DFT results

| crystal | symmetry | system | theory | result |
|---|---|---|---|---|
| Ba2Ni2SnSbGe4 | Amm2, #38 | on the lattice of Ba2Pt2SnSbGe4 | HSE03+SOC | N(E) within ~0.2 eV of E_F 0.338 states/eV per atom |
| Sr2Cr3As2O2 | I-4m2, #119 | at 12 GPa | mBEEF | theoretical bandgap 0.0 eV |